Simulation summary

Li2Mg2Rh2InGa (space group P-4m2) | r2SCAN | states at the Fermi level 0.40 per eV per atom
ZnGaAl3 (space group P21/m) | r2SCAN | states at the Fermi level 0.37 per eV per atom
TiAsSe4 (space group C2/m) | r2SCAN+rVV10 | states at the Fermi level 0.46 per eV per atom
Ni5GaAl4 (space group P4/mmm) | r2SCAN | states at the Fermi level 0.40 per eV per atom
Zn2InAl (space group R-3m) | r2SCAN | states at the Fermi level 0.27 per eV per atom
Zr4PS5 (space group C2/m) | r2SCAN | states at the Fermi level 0.39 per eV per atom
Ba3SrNi2 (space group C2/m) | r2SCAN+rVV10 | states at the Fermi level 0.66 per eV per atom
Ti8Bi2Te (space group C2/m) | r2SCAN | states at the Fermi level 0.62 per eV per atom
BaMg4AgIn2 (space group R-3m) | r2SCAN | states at the Fermi level 0.30 per eV per atom
Cu18Ga (space group R-3) | r2SCAN | states at the Fermi level 0.29 per eV per atom
La3Zn2 (space group I4/mmm) | r2SCAN | states at the Fermi level 0.88 per eV per atom
BaIrIn4 (space group Pmma) | r2SCAN | states at the Fermi level 0.29 per eV per atom